Relaxed structures from a DFT study of Ga on Si's site at the C core of the 90° Shockley partial in SiC (F-43m)

They can include metastable forms and reference structures, such as a clean host or a free molecule. Learned potentials proposed many of the starting structures, and made any amorphous part.

The defect in the dipole's cell (C288GaSi287, net moment 1 μB), relaxed in r2SCAN:
576
Lattice="15.0888 -15.1411 0.0158 16.9147 15.1411 -0.0209 0 0 12.3218" pbc="T T T"
C 8.445 -7.872 0.013
Si 15.609 -7.253 0.005
C 15.643 -5.363 0.005
C 20.924 -5.386 0.007
Si 22.697 -4.793 0.024
Si 6.599 -4.692 0.009
Si 17.43 -4.736 0.004
C 22.746 -2.91 0.026
C 27.835 -2.907 0.011
C 6.523 -2.801 0.004
C 17.533 -2.847 0.002
Si 2.873 -2.195 0.01
Si 14.032 -2.196 0.003
C 2.614 -0.308 0.031
C 14.292 -0.313 0.004
Si 0.81 0.323 0.002
Si 6.05 0.362 0.016
C 16.28 2.212 0
C 27.276 2.175 -0.005
Si 18.084 2.841 -0.003
Si 12.825 2.9 0.001
C 18.156 4.732 0.002
C 23.555 4.695 0.019
C 12.867 4.766 0.007
Si 25.357 5.344 -0.001
Si 14.63 5.378 0.004
Si 19.954 5.352 0.005
C 9.339 7.242 -0.001
C 14.636 7.257 0.007
C 19.968 7.252 0.002
Si 11.101 7.855 0.023
Si 16.4 7.888 0
Si 21.756 7.89 0.005
C 16.362 9.776 -0.004
C 21.73 9.792 -0.005
Si 12.821 10.359 0.008
Si 18.126 10.409 -0.008
C 18.028 12.299 -0.016
Si 14.465 12.912 -0.017
Si 10.913 0.502 0.138
Si 23.564 2.765 0.059
C 11.076 9.721 0.053
Si 24.508 -2.323 0.172
C 25.139 -0.51 0.509
Si 8.813 0.506 1.166
C 26.564 -0.492 1.28
C 9.409 -2.729 1.448
C 13.054 -12.931 1.541
Si 14.817 -12.293 1.547
C 14.739 -10.405 1.546
C 20.031 -10.368 1.53
Si 11.141 -9.787 1.548
Si 16.507 -9.772 1.546
C 11.136 -7.874 1.544
C 16.489 -7.887 1.545
C 21.775 -7.884 1.539
Si 18.259 -7.255 1.544
Si 12.933 -7.247 1.546
C 18.285 -5.377 1.545
C 7.549 -5.293 1.545
C 12.967 -5.347 1.547
Si 20.057 -4.766 1.548
Si 9.367 -4.657 1.507
Si 14.771 -4.727 1.546
C 20.13 -2.891 1.542
C 14.876 -2.835 1.548
Si 16.693 -2.205 1.541
Si 11.337 -2.149 1.526
C 22.105 -0.45 1.494
C 16.934 -0.319 1.528
Si 18.761 0.306 1.502
Si 30.173 0.317 1.507
C 3.261 2.228 1.532
C 13.648 2.221 1.542
C 18.967 2.196 1.53
C 8.449 2.319 1.466
Si 15.427 2.85 1.542
Si 20.807 2.795 1.535
Si 26.286 2.768 1.542
Si 4.983 2.903 1.515
Si 10.2 2.947 1.525
C 15.496 4.737 1.543
C 20.852 4.705 1.542
C 26.263 4.696 1.533
C 10.22 4.796 1.539
Si 6.697 5.4 1.508
Si 11.989 5.382 1.546
Si 17.277 5.367 1.541
C 17.291 7.259 1.541
C 22.669 7.256 1.546
Si 13.746 7.874 1.548
Si 19.072 7.89 1.54
C 13.711 9.753 1.549
C 19.04 9.787 1.535
Si 15.46 10.396 1.536
Si 20.82 10.432 1.534
C 15.367 12.283 1.523
Si 17.107 12.931 1.522
C 16.884 14.823 1.516
Si 23.545 -7.295 1.553
Si 7.545 -7.225 1.556
C 23.537 -5.447 1.564
Si 25.281 -4.83 1.632
C 3.823 -2.812 1.554
Si 21.899 -2.3 1.559
Si 26.946 -2.332 1.563
Si 5.608 -2.143 1.567
C 5.335 -0.256 1.612
C 11.755 -0.297 1.589
Si 3.48 0.344 1.562
Si 13.499 0.33 1.56
C 24.447 2.206 1.633
Si 22.659 5.331 1.563
C 11.988 7.245 1.558
C 25.24 -2.978 1.728
Ga 23.945 0.247 1.949
C 9.091 -0.275 2.893
Si 8.6 -2.102 3.021
C 29.273 -0.334 3.005
Si 21.343 0.246 3.029
Si 27.406 0.274 2.967
Si 7.578 2.947 3.014
C 7.58 4.8 3.043
C 15.715 -12.926 3.086
Si 17.465 -12.287 3.091
C 12.053 -10.417 3.085
C 17.395 -10.403 3.086
Si 13.836 -9.78 3.086
Si 19.15 -9.763 3.081
C 8.444 -7.876 3.094
C 13.823 -7.885 3.085
C 19.13 -7.892 3.083
Si 15.607 -7.256 3.085
Si 20.893 -7.279 3.082
Si 10.238 -7.224 3.082
C 15.642 -5.367 3.085
C 20.898 -5.424 3.088
C 10.256 -5.297 3.07
Si 22.663 -4.851 3.099
Si 12.08 -4.701 3.086
Si 17.427 -4.739 3.084
Si 6.651 -4.635 3.092
C 22.657 -3.028 3.101
C 17.527 -2.851 3.082
C 27.842 -2.899 3.102
C 12.163 -2.803 3.096
C 6.644 -2.667 3.09
Si 2.865 -2.198 3.087
Si 14.022 -2.19 3.091
Si 19.317 -2.231 3.08
C 2.622 -0.307 3.085
C 14.295 -0.307 3.112
C 19.538 -0.343 3.062
Si 0.822 0.324 3.067
Si 10.864 0.348 3.091
Si 16.103 0.323 3.087
C 21.677 2.143 3.093
C 11.015 2.238 3.06
C 16.287 2.211 3.079
C 27.248 2.169 3.055
C 5.822 2.351 3.067
Si 18.091 2.838 3.073
Si 29.038 2.824 3.055
Si 12.79 2.855 3.077
C 12.847 4.736 3.084
C 18.161 4.734 3.078
C 23.551 4.691 3.126
Si 25.357 5.338 3.082
Si 9.343 5.399 3.075
Si 14.619 5.363 3.083
Si 19.96 5.355 3.081
C 14.628 7.246 3.085
C 9.337 7.251 3.084
C 19.978 7.263 3.079
Si 11.105 7.848 3.102
Si 16.396 7.882 3.08
Si 21.772 7.906 3.083
C 11.087 9.701 3.129
C 16.358 9.771 3.076
C 21.761 9.831 3.074
Si 12.823 10.359 3.095
Si 18.123 10.406 3.072
C 18.023 12.296 3.062
Si 14.461 12.918 3.054
Si 6.013 0.501 3.214
Si 23.556 2.76 3.174
Si 24.328 -2.343 3.304
C 23.786 -0.565 3.894
Si 8.106 0.511 4.25
C 22.266 -0.518 4.447
C 26.717 -0.383 4.539
C 8.438 2.32 4.55
C 13.04 -12.937 4.618
Si 14.81 -12.299 4.625
C 14.735 -10.409 4.627
C 20.029 -10.365 4.63
Si 11.151 -9.777 4.626
Si 16.504 -9.775 4.626
C 11.14 -7.87 4.621
C 16.487 -7.889 4.626
C 21.777 -7.884 4.623
Si 18.257 -7.258 4.623
Si 23.546 -7.287 4.64
Si 7.543 -7.228 4.634
Si 12.935 -7.246 4.624
C 12.97 -5.35 4.621
C 18.281 -5.381 4.626
C 23.543 -5.434 4.649
C 7.548 -5.297 4.631
Si 20.053 -4.775 4.627
Si 9.363 -4.66 4.622
Si 14.773 -4.729 4.624
C 20.118 -2.905 4.628
C 3.805 -2.831 4.621
C 14.881 -2.841 4.625
C 9.401 -2.732 4.619
Si 21.883 -2.341 4.626
Si 26.953 -2.276 4.633
Si 16.693 -2.206 4.623
Si 5.573 -2.144 4.627
C 16.934 -0.32 4.623
Si 3.418 0.335 4.644
Si 13.435 0.341 4.648
Si 18.738 0.311 4.607
Si 30.153 0.312 4.567
C 3.254 2.228 4.62
C 13.637 2.222 4.622
C 18.953 2.202 4.617
Si 15.424 2.847 4.618
Si 20.785 2.812 4.617
Si 26.339 2.81 4.632
Si 4.979 2.908 4.619
Si 10.194 2.901 4.598
C 15.494 4.735 4.622
C 20.843 4.716 4.625
C 26.282 4.715 4.617
C 10.216 4.767 4.61
Si 22.649 5.343 4.646
Si 6.699 5.398 4.594
Si 11.984 5.371 4.627
Si 17.276 5.364 4.619
C 11.986 7.237 4.639
C 17.289 7.255 4.619
C 22.664 7.262 4.628
Si 13.746 7.868 4.627
Si 19.07 7.885 4.619
C 13.714 9.743 4.627
C 19.036 9.78 4.612
Si 15.46 10.396 4.615
Si 20.814 10.422 4.612
C 15.366 12.287 4.599
Si 17.108 12.932 4.599
C 16.887 14.825 4.58
Si 25.3 -4.833 4.689
C 25.28 -2.988 4.749
Si 11.294 -2.152 4.651
C 5.162 -0.282 4.681
C 11.574 -0.268 4.695
C 24.562 2.146 4.741
Si 24.977 0.26 4.992
C 7.824 -0.283 5.961
C 10.27 -5.325 6.149
Si 8.318 -2.136 6.093
C 19.62 -0.341 6.112
C 29.359 -0.339 6.119
Si 21.492 0.25 6.061
Si 27.565 0.262 6.075
C 21.689 2.153 6.14
C 5.874 2.256 6.144
Si 29.045 2.832 6.15
Si 7.588 2.933 6.102
C 7.579 4.788 6.128
Si 9.344 5.385 6.149
C 18.029 12.298 6.143
Si 14.469 12.908 6.141
C 15.71 -12.926 6.167
Si 17.459 -12.285 6.17
C 12.055 -10.413 6.168
C 17.395 -10.398 6.167
Si 13.837 -9.777 6.168
Si 19.148 -9.744 6.163
C 8.442 -7.878 6.174
C 13.823 -7.882 6.166
C 19.136 -7.871 6.164
Si 15.607 -7.254 6.166
Si 20.906 -7.257 6.163
Si 10.241 -7.238 6.162
C 15.642 -5.364 6.167
C 20.926 -5.384 6.169
Si 22.7 -4.789 6.187
Si 6.599 -4.692 6.17
Si 12.089 -4.713 6.162
Si 17.429 -4.736 6.166
C 22.752 -2.905 6.19
C 27.844 -2.916 6.169
C 6.522 -2.802 6.165
C 12.192 -2.822 6.161
C 17.531 -2.847 6.165
Si 2.873 -2.195 6.17
Si 14.031 -2.196 6.164
Si 19.327 -2.225 6.159
C 2.615 -0.308 6.19
C 14.291 -0.313 6.165
Si 0.811 0.322 6.161
Si 16.091 0.323 6.154
Si 6.049 0.361 6.177
C 16.279 2.211 6.16
C 27.27 2.158 6.159
C 11.072 2.347 6.154
Si 18.083 2.841 6.155
Si 23.542 2.757 6.222
Si 12.825 2.899 6.161
C 18.155 4.733 6.161
C 23.549 4.685 6.186
C 12.867 4.765 6.167
Si 25.351 5.334 6.161
Si 14.63 5.378 6.164
Si 19.952 5.352 6.164
C 9.34 7.239 6.16
C 14.636 7.256 6.167
C 19.967 7.252 6.162
Si 11.104 7.849 6.183
Si 16.4 7.888 6.16
Si 21.755 7.89 6.165
C 11.081 9.711 6.212
C 16.362 9.775 6.156
C 21.729 9.791 6.155
Si 12.825 10.355 6.168
Si 18.126 10.409 6.152
Si 24.523 -2.317 6.332
Si 10.913 0.502 6.299
C 25.076 -0.494 6.792
Si 8.813 0.505 7.327
C 26.603 -0.492 7.481
C 9.408 -2.73 7.609
C 8.449 2.319 7.627
C 13.055 -12.933 7.701
Si 14.816 -12.294 7.707
C 14.739 -10.405 7.707
C 20.031 -10.368 7.691
Si 11.132 -9.801 7.709
Si 16.507 -9.771 7.707
C 11.13 -7.883 7.705
C 16.491 -7.884 7.706
C 21.776 -7.884 7.7
Si 12.93 -7.252 7.707
Si 18.262 -7.252 7.705
Si 23.546 -7.295 7.713
Si 7.544 -7.227 7.717
C 12.965 -5.351 7.708
C 18.291 -5.37 7.706
C 23.542 -5.448 7.723
C 7.548 -5.294 7.706
Si 20.066 -4.755 7.708
Si 9.366 -4.658 7.668
Si 14.77 -4.729 7.708
C 20.147 -2.872 7.704
C 3.822 -2.812 7.714
C 14.875 -2.836 7.71
Si 21.922 -2.275 7.718
Si 26.966 -2.33 7.718
Si 16.692 -2.204 7.703
Si 5.608 -2.143 7.728
Si 11.336 -2.15 7.688
C 22.169 -0.385 7.656
C 16.931 -0.318 7.691
Si 3.479 0.343 7.723
Si 13.499 0.33 7.721
Si 18.755 0.31 7.665
Si 30.177 0.314 7.665
C 3.261 2.229 7.692
C 13.648 2.221 7.703
C 18.961 2.199 7.691
Si 26.269 2.731 7.706
Si 20.796 2.803 7.695
Si 4.983 2.903 7.676
Si 10.2 2.947 7.686
Si 15.427 2.851 7.703
C 15.496 4.738 7.704
C 20.848 4.709 7.703
C 26.245 4.67 7.695
C 10.22 4.795 7.7
Si 22.654 5.332 7.725
Si 6.697 5.401 7.669
Si 11.99 5.381 7.707
Si 17.276 5.367 7.702
C 11.989 7.243 7.72
C 17.29 7.259 7.702
C 22.667 7.255 7.707
Si 13.747 7.873 7.709
Si 19.071 7.89 7.7
C 13.713 9.75 7.71
C 19.039 9.787 7.696
Si 15.461 10.395 7.697
Si 20.819 10.432 7.694
C 15.37 12.281 7.683
Si 17.108 12.93 7.682
C 16.888 14.822 7.675
Si 25.29 -4.837 7.788
C 5.335 -0.256 7.773
C 11.755 -0.298 7.75
C 24.383 2.111 7.813
C 25.263 -2.993 7.878
Si 23.917 0.234 8.034
C 9.091 -0.275 9.054
Si 27.419 0.271 9.106
C 15.716 -12.926 9.246
C 12.053 -10.418 9.245
C 17.396 -10.402 9.246
Si 13.836 -9.779 9.246
Si 19.15 -9.761 9.241
C 13.824 -7.885 9.245
C 19.132 -7.889 9.244
Si 15.608 -7.255 9.245
Si 20.895 -7.276 9.242
Si 10.237 -7.227 9.242
C 15.645 -5.365 9.245
C 20.903 -5.418 9.248
C 10.256 -5.299 9.23
Si 12.08 -4.701 9.247
Si 17.43 -4.735 9.245
C 17.533 -2.848 9.243
Si 2.865 -2.197 9.248
Si 19.323 -2.225 9.241
Si 8.599 -2.102 9.181
C 2.622 -0.307 9.246
C 19.546 -0.336 9.221
C 29.288 -0.334 9.165
Si 0.822 0.324 9.228
Si 16.101 0.324 9.249
Si 21.342 0.266 9.186
C 11.015 2.238 9.221
C 16.286 2.212 9.241
C 27.25 2.17 9.216
C 5.822 2.351 9.228
Si 18.09 2.84 9.237
Si 29.037 2.825 9.215
Si 7.579 2.947 9.175
Si 12.79 2.856 9.238
C 12.847 4.736 9.246
C 18.16 4.735 9.24
C 7.58 4.801 9.204
Si 25.353 5.334 9.242
Si 9.343 5.399 9.235
Si 14.619 5.364 9.245
Si 19.959 5.356 9.244
C 14.628 7.246 9.248
C 9.339 7.251 9.245
C 19.977 7.264 9.24
Si 16.396 7.883 9.242
Si 21.771 7.908 9.243
C 16.358 9.771 9.238
C 21.761 9.832 9.234
Si 18.123 10.406 9.234
C 18.023 12.296 9.224
Si 14.465 12.918 9.215
Si 17.466 -12.286 9.251
C 8.442 -7.879 9.254
Si 22.668 -4.848 9.255
Si 6.651 -4.634 9.252
C 22.675 -3.021 9.253
C 27.849 -2.903 9.264
C 12.162 -2.803 9.257
C 6.644 -2.667 9.251
Si 14.021 -2.19 9.252
C 14.293 -0.306 9.274
Si 10.864 0.348 9.253
C 21.662 2.156 9.258
Si 23.535 2.764 9.34
C 23.547 4.687 9.285
Si 11.107 7.847 9.265
C 11.09 9.701 9.293
Si 12.826 10.359 9.256
Si 24.355 -2.347 9.427
Si 6.013 0.501 9.375
C 23.846 -0.513 9.888
Si 8.106 0.511 10.411
C 22.308 -0.506 10.571
C 26.752 -0.371 10.683
Si 30.155 0.313 10.726
C 8.438 2.321 10.71
C 16.888 14.825 10.744
C 13.042 -12.934 10.777
Si 14.811 -12.298 10.785
C 14.737 -10.408 10.787
C 20.03 -10.365 10.791
Si 11.153 -9.774 10.786
Si 16.505 -9.773 10.787
C 11.142 -7.867 10.781
C 16.489 -7.887 10.786
C 21.778 -7.882 10.783
Si 18.259 -7.256 10.784
Si 23.547 -7.285 10.8
Si 7.543 -7.227 10.794
Si 12.937 -7.245 10.784
C 18.286 -5.377 10.786
C 23.543 -5.431 10.807
C 7.548 -5.297 10.791
C 12.971 -5.349 10.782
Si 20.059 -4.769 10.786
Si 25.298 -4.825 10.847
Si 9.364 -4.659 10.782
Si 14.774 -4.728 10.785
C 20.133 -2.896 10.784
C 3.805 -2.831 10.783
C 14.883 -2.84 10.785
C 9.401 -2.732 10.779
Si 21.904 -2.333 10.775
Si 26.957 -2.266 10.788
Si 11.294 -2.152 10.812
Si 16.695 -2.204 10.783
Si 5.573 -2.144 10.788
C 5.162 -0.282 10.842
C 16.936 -0.319 10.783
Si 3.417 0.335 10.806
Si 13.435 0.341 10.81
Si 18.741 0.313 10.767
C 3.254 2.229 10.781
C 13.637 2.223 10.783
C 18.953 2.203 10.781
Si 15.424 2.847 10.78
Si 20.784 2.814 10.788
Si 26.346 2.819 10.787
Si 4.979 2.909 10.78
Si 10.194 2.902 10.76
C 15.494 4.735 10.784
C 20.844 4.718 10.789
C 26.284 4.721 10.777
C 10.216 4.768 10.771
Si 22.649 5.347 10.805
Si 6.699 5.399 10.755
Si 11.983 5.372 10.789
Si 17.276 5.364 10.782
C 11.985 7.238 10.802
C 17.289 7.256 10.781
C 22.664 7.264 10.787
Si 13.746 7.869 10.79
Si 19.07 7.885 10.781
C 13.713 9.745 10.792
C 19.036 9.78 10.774
Si 15.46 10.398 10.778
Si 20.814 10.423 10.773
C 15.365 12.289 10.764
Si 17.108 12.932 10.762
C 25.275 -2.971 10.901
C 11.574 -0.267 10.856
C 24.566 2.153 10.885
Si 25.008 0.277 11.074
C 7.824 -0.283 12.122
Si 21.521 0.244 12.22
Si 27.57 0.288 12.221
C 15.709 -12.926 12.328
Si 17.459 -12.285 12.331
C 12.059 -10.406 12.328
C 17.395 -10.398 12.328
Si 13.84 -9.774 12.328
Si 19.148 -9.744 12.323
C 13.825 -7.879 12.327
C 19.136 -7.872 12.325
Si 20.905 -7.258 12.323
Si 10.243 -7.233 12.323
C 10.272 -5.322 12.31
Si 12.09 -4.711 12.322
C 12.193 -2.821 12.322
Si 19.331 -2.226 12.317
Si 8.318 -2.136 12.253
C 19.627 -0.343 12.265
C 29.357 -0.334 12.285
Si 16.092 0.323 12.315
C 21.707 2.148 12.304
C 5.874 2.256 12.305
C 11.072 2.347 12.315
Si 29.051 2.84 12.308
Si 7.588 2.934 12.263
C 7.579 4.789 12.289
Si 9.344 5.387 12.31
